Simulation summary

WC gives NbWAl10 in P312 (1 + 1 superlattice) (remark: doubtful: it includes the strain energy of another functional's geometry) a formation energy per atom of -0.19 eV/atom.
LAK predicts that orthorhombic TaNbN2 in Pmm2 (remark: doubtful: it includes the strain energy of another functional's geometry) has a formation energy per atom of -1.27 eV/atom.
r2SCAN meta-GGA predicts that orthorhombic RbAuTe in Pmma (remark: doubtful: it includes the strain energy of another functional's geometry) has a formation energy per atom of -0.79 eV/atom.
SevenNet-l3i5 (machine-learned potential) predicts that Mn2Cu2Cd2AlIn in P4mm (1 + 1 superlattice) has a formation energy per atom of 0.05 eV/atom.